Simulation summary

Calculations on tricarbonyl(2,3-dimethylbutadiene)ruthenium adsorbed on a full inhibitor layer of acetylacetone (enol) (bound by Hacac → C5H7O2* + ½ H2; 2.5 per nm²) on clean Ru(0001) surface (supercell area 1.57 nm², p_gas = 10 Pa) with transition-state theory on optB88-vdW//r2SCAN+rVV10 (remark: not checked against measurements; it binds more strongly between the inhibitors; rates may be too high at low temperature; with estimated vibrations) yield a log10 of the equilibrium fractional coverage by the intact molecule, ignoring reactions (250 °C) of -6.3.

With r2SCAN+rVV10, we obtain for the reaction C2H5* → H* + C2H4(g) (β-hydride elimination; the group's β H atom goes to a surface As atom that is bonded to its site) at two bonded surface atoms (Al-C2H5 and bare As) on otherwise clean (110)-oriented AlAs surface (1.36 nm² surface cell) (remark: not checked against measurements) an activation barrier of 1.35 eV, a reverse barrier (from the adsorbed products) of 0.41 eV and an overall barrier (largest rise from any state to a later one, desorption included) of 1.78 eV.